{"compound": "Al7As4GaN4", "space_group": "R3m", "method": "r2SCAN", "density [g/cm3]": 3.968, "mean NN distance [Å]": 2.083, "cell length a [Å]": 3.536, "c-axis lattice parameter [Å]": 71.22, "avg. NN distance at the As site (4 neighbors) [Å]": 2.343}
{"compound": "AlSb2Tl", "space_group": "I-42d", "method": "r2SCAN+SOC", "volume per atom [Å³ per atom]": 32.9}
{"compound": "Zn2GeO4 (zinc orthogermanate)", "space_group": "Pbam", "method": "HSE06", "calculated bandgap [eV]": 3.49, "expt.": "Zn2GeO4 (willemite, R-3): band gap 4.6 eV"}
{"compound": "Au3NbS2SeTe", "space_group": "Cm", "method": "PBEsol", "compression modulus [GPa]": 39}
{"compound": "SnTe4Zn3", "space_group": "I-42m", "method": "LDA", "lowest q = 0 optical phonon frequency ν_opt (minus sign if imaginary) [cm-1]": 23.56}
{"compound": "Au2Na2Te4Th", "space_group": "C2/m", "method": "PBEsol", "remark": "doubtful", "density [g/cm3]": 7.406, "cell length a [Å]": 17.01, "interaxial angle β in the conventional cell [degrees]": 92.27, "avg. NN distance at the Na site (10 neighbors) [Å]": 3.397}
{"compound": "LiSbSr", "space_group": "P-6m2", "system": "at the lattice parameters of SrLiBi", "method": "r2SCAN", "lowest q = 0 optical phonon frequency ν_opt (minus sign if imaginary) [cm-1]": 76.66}
{"compound": "N6Nb5V", "space_group": "R32", "method": "r2SCAN", "volume per atom [Å³ per atom]": 10.5}
{"compound": "AgAuSe4", "space_group": "P2/c", "method": "HSE06", "calculated minimum direct band gap [eV]": 1.329, "hole conductivity effective mass (directional harmonic mean) [m_0]": 0.394}
{"compound": "NbRu5Si4", "space_group": "P4/mmm", "method": "r2SCAN", "E_form [eV per atom]": -0.61}
{"compound": "CHfNi", "space_group": "P-62m", "method": "r2SCAN+rVV10", "volume per atom [Å³ per atom]": 11.0}
{"compound": "Al4Au5Ca2Pt", "space_group": "Cmmm", "method": "HSE06", "highest Gamma-point phonon wavenumber of the calculated cell [cm-1]": 347.3}